Simulation summary

tetragonal LiBSiO₄ (space group I-4, tetragonal) by GGA-PBE → enthalpy of formation -2.59 eV/atom